With revM06, we obtain for rhombohedral Al5AsNP3 (space group R3m, no. 160) a calculated smallest valence-to-conduction band gap at the same k-point of 2.195 eV.

With HSE06+D3(BJ), we obtain for monoclinic aluminum sulfide Al2S3 (space group C2/m, no. 12) (-1% (001) biaxial strain) a volume per atom of 21.3 A^3/atom.